First-principles data

Crystal, Method, Remark, Reaction barrier referenced to the separately adsorbed reactants [eV]
surface step CH2CH* + O* → CH2C* + OH* on the (10-11) face of ruthenium, r²SCAN+rVV10//rev-vdW-DF2, the same calculation in rev-vdW-DF2 missed its lab check, 1.21